Computed values

Q: What does r²SCAN give for TaMnNi6 (P4/mmm)?
A: The Mn-projected spin moment magnitude from a calculation with spin-orbit coupling is 3.77 μ_B, the Ni-projected spin moment magnitude from a calculation with spin-orbit coupling is 0.23 μ_B and the net μ$_{spin}$ (SOC) is 4.97 μB per formula unit.

Q: What does r²SCAN give for La$_{2}$ZrN$_{2}$Te$_{2}$ (No. 139)?
A: The density of states effective mass for electrons is 1.1 mₑ, the effective DOS N$_{c}$ (T = 300 K) is 2.8e+19 cm^-3, the ΔE to next CB is 0.35 eV, the effective mass of a hole (m*$_{h}$) is 0.48 mₑ, the valence band DOS mass is 0.85 mₑ and the valence band effective density of states N$_{v}$ at 300 K is 2e+19 cm^-3.